Calculated properties

Hf8Ti24CuC20S16 (space group P-3m1); r²SCAN; atomic volume: 13.1 A^3/atom
La₄PtGa₃ (space group No. 25); r²SCAN+rVV10; shear modulus μ: 18 GPa; Young modulus: 49 GPa
Re₂Pt₄N (space group No. 194); r²SCAN; calculated density: 20.30 g/cm3; E_compound − E_competing phases: 173 meV atom⁻¹; E_coh: 6.05 eV atom⁻¹; density of states at the Fermi level: 0.90 per eV per atom
Cr₈PaSn₇GeAs₇O₄₈ (space group No. 35); r²SCAN+U; atomic volume: 10.5 A^3/atom
La₂Pt₆Si (space group No. 99); DFT-LDA; net spin moment: 0.00 μB/atom
scheelite CaWO₄; r²SCAN; calculated density: 6.13 g/cm3; E_compound − E_competing phases: -135 meV atom⁻¹; E_coh: 6.44 eV atom⁻¹ [experiment: density 6.062 g/cm³ (293 K)]
CuV13Mo14O77 (space group P1); r²SCAN+rVV10 (remark: the magnetic order is undecided); net spin moment: 0.04 μB/atom
BiAsO₃ (space group No. 109); r²SCAN; net spin moment: 0.00 μB/atom
LiAsN₂ (space group No. 122); HSE; calculated bandgap energy: 5.08 eV
PdInTe₄ (space group No. 10); r²SCAN+rVV10; atomic volume: 27.1 A^3/atom
HfW₃Cl₁₀ (space group No. 148); r²SCAN+rVV10; atomic volume: 28.6 A^3/atom
Cu₅AuGe₅BO₁₈ (space group No. 1); r²SCANh; max. atomic moment: 0.72 Bohr magnetons; μ_0M_s: 0.00 T; FM stabilisation energy against the most favourable competing order: -17 meV per magnetic atom
Cd₂B₂O₅ (space group No. 2); r²SCAN; ΔEf: -2.06 eV atom⁻¹
(102) ScGaO₃ surface (space group No. 62), against: SiC; band alignment (HSE06, as a correction to r²SCAN) (remark: about 0.6 eV more on a face of like energy); conduction-band discontinuity ΔEC relative to cubic SiC at the HSE06 level: 2.04 eV
ThFe₃Co₂ (space group No. 191); r²SCAN, from the Fermi surface; directionally averaged Drude plasma energy: 3.77 eV
SnV₂O₇ (space group No. 205); r²SCAN+U; shear modulus μ: 32 GPa; Young modulus: 82 GPa